{"formula": "the aqueous cleavage of the Hf-O bond of Hf(OH)3-OHf(OH)3 (a cluster model of HfO2) by F⁻", "case": "no further explicit waters, etchant at 1 mol/L, a path on which the metal first binds the new group", "xc": "ωB97M-V/C-PCM//B3LYP-D4", "remark": "this method missed its lab check; the change with temperature is unreliable; the metal has fewer neighbors than in many solids, so may react far more easily than its film; the metal may hold too few waters; with so few waters the separated reactants lie too high, so the etchant seems too reactive; ωB97M-V's barriers on metals are below measured ones; forms with a further bridge, which can be much lower, were left out", "lg(k/s⁻¹) per bond from Eyring theory at 80 °C and c(etchant) = 1 mol/L": -7.3}
{"formula": "amorphous Ta2O5", "case": "one H2O molecule, at one cell's bottleneck, in a ring of 6 Ta and 6 O atoms, centred 2.34 Å from the nearest atom of the undisturbed glass, closest contact H to O 1.69 Å", "xc": "rev-vdW-DF2 on r²SCAN+rVV10 geometries", "remark": "not checked against measurements; a learned potential made the glass; for the intact gas, which may also react with the glass", "percolation barrier for permeation through the glass, measured from the free gas [eV]": 0.06, "diffusion activation energy E_D (maximum along the most favourable pathway through the glass, measured from the most stable site) [eV]": 1.11}
{"formula": "a regular O atom near the interface of HfO2/SiO2 on Si(001)", "case": "1.3 Å into the amorphous SiO2 from interface 4, the lower (001) face of Si against SiO2, total charge +1, reaction: H in a bond of the channel → H on the interface's O", "xc": "DFT-r2SCAN", "remark": "one path at one site in one model; not checked against measurements", "energy barrier from the initial state to the transition state [eV]": 1.94, "reverse activation energy [eV]": 1.58, "reaction energy, ΔE [eV]": 0.36}
{"formula": "breaking of the silicon-silicon bond in SiH2(OH)-SiH2OH (a molecular model of silicon) by HF under aqueous conditions", "case": "1 M etchant, 3 more waters treated explicitly, associative channel", "xc": "r²SCAN-D4/SMD//B3LYP-D4", "remark": "this method missed its lab check", "G_rel of the reactant complex (RC) at 25 °C, with the infinitely separated reactants set to zero [kJ mol⁻¹]": 6.1, "ΔG_TS1 relative to the sum of the isolated reactants (Si–F bond making, T = 25 °C) [kJ mol⁻¹]": 44.8, "Gibbs energy change from the separated reactants to the first intermediate (adduct) at 25 °C [kJ mol⁻¹]": 38.7, "relative Gibbs energy of TS2 (Si-Si cleavage, 25 °C, separated reactants = 0) [kJ mol⁻¹]": 74.7, "Gibbs free energy of the second intermediate (bond cleaved, new group on the central atom) relative to the separated reactants at 25 °C [kJ mol⁻¹]": 54.5, "free energy of the third transition state (4 hydrogen transfers) relative to the isolated reactants at 25 °C [kJ mol⁻¹]": 55.1}